Calculated properties

We ran MACE-MPA-0 (machine-learned potential) on ordered W0.25Mo0.75C (space group Pmm2, orthorhombic) and found that its ΔEf is -0.1 eV/atom. We ran vdW-DF2 on B2CaGeO6 (space group R-3, rhombohedral) (remark: without LO-TO splitting) and found that its highest-frequency Γ mode without LO–TO splitting is 1137 cm-1. When In2CdF4 (space group I4/mmm) is calculated with vdW-DF-cx, the lowest optical-branch frequency at the BZ center (negative for an imaginary mode) is 60.91 cm-1. When HfNiCuIn intermetallic (space group F-43m, cubic) is calculated with BLYP, the volume is 16 Å³ per atom. We ran HISS+SOC on LuRu3B (lutetium ruthenium boride) (space group Pm-3m, cubic) and found that its volume is 14 Å³ per atom. We ran HISS on TaNb2MoP4 (tantalum niobium molybdenum phosphide) (space group P3m1, trigonal) and found that its volume is 15 Å³ per atom. When HfAuMg2 intermetallic (space group F-43m, cubic) is calculated with HSE06, the νH is 0.306, the longitudinal wave velocity of the polycrystalline aggregate is 3.982 km/s, the polycrystalline transverse sound velocity is 2.107 km/s and the Debye temperature from elastic constants is 261.9 K. We ran PBEsol on MgLaNO (space group Pmc21) (remark: without LO-TO splitting) and found that its highest-frequency Γ mode without LO–TO splitting is 517 cm-1. When MgY2SiN4 (space group I-42m) is calculated with RPA@r2SCAN, the ΔEf is -1.2 eV/atom. When Cd2HgZn3Se6 (cadmium mercury zinc selenide) (space group P3m1, trigonal) is calculated with PBEsol, the lowest optical-branch frequency at the BZ center (negative for an imaginary mode) is 19.86 cm-1, the directionally averaged lattice thermal conductivity κL at 300 K is 2.118 W/(m K), the in-plane (⊥ c) lattice thermal conductivity at 300 K is 2.557 W/(m K) and the direction-averaged lattice contribution to the thermal conductivity at 300 K with every element isotopically pure is 2.155 W/(m K). We ran vdW-DF2 on La6InAgZn4 (space group I4/mmm) and found that its volume is 30 Å³ per atom. When Al3PSb2 (space group I-4m2, tetragonal) (3 GPa) is calculated with HSE06, the calculated minimum direct energy gap is 1.502 eV.